Within r2SCAN+U, Ca2CoIrO6 (#14) is found to have a mean electron effective mass of 10.00 m_e. BaYAgO3 (#11) was studied in r2SCAN, where its mean Bader charge (Ag) equals 0.42 e, its mean Bader charge (Ba) equals 1.51 e, its mean Bader charge (Y) equals 2.20 e and its mean Bader charge (O) equals -1.38 e. Y2Cu2Zn (#127) was studied in r2SCAN, where its formation energy equals -0.26 eV/atom. BaCa2CdCl8 (P2/m) was studied in HSE06, where its computed least direct gap equals 5.56 eV and its computed band gap with spin-orbit coupling equals 5.54 eV.